Calculated properties

DFT (PBEsol) gives Ga3B3As4Sb2 (space group P3m1) ((0001) plane strained biaxially by -3.6%) an E_strained − E_unstrained of 25.12 meV/atom and an avg. in-plane stress (+ = tension) of -5.965 GPa.

PET-OMat-S (machine-learned potential) predicts that NbCr3C4 (space group Pm-3m) ((001) plane strained biaxially by -1%) has a cell volume per atom of 9.4 Å3/atom.

DFT (r2SCAN) predicts that Hf3Zr2C4N (space group R3m) has a cell volume per atom of 12.6 Å3/atom.

DFT-LDA gives Pd4Co5 (space group I4/mmm) (FM state) (remark: doubtful: it includes the strain energy of another functional's geometry) an enthalpy of formation of 0.07 eV per atom.

DD-r2SCANH gives InTaF6 (space group R-3) a theoretical energy gap of 6.57 eV.

DFT (r2SCAN) gives Li3AsO4 (space group P-43n) ((001) plane strained biaxially by +1.5%) a cell volume per atom of 10.4 Å3/atom.

LDA (VWN) gives AuAg (space group Pm-3m) a near-Fermi-level density of states (DOS, window half-width ≈ 0.2 eV) of 0.295 states/eV per atom.

DFT (r2SCAN) gives RuYF6 (space group R-3m) a cell volume per atom of 11.6 Å3/atom.